Calculated properties

Q: What does r²SCAN, from the optical spectrum give for AlSb2O6 (P42/mnm)?
A: The plasma energy of the free electrons is 2.75 eV.

Task: estimate the r²SCAN, from the optical spectrum result for Na12MgZn12In4Ge16 (I-43m).
Answer: plasma energy of the free electrons 1.89 eV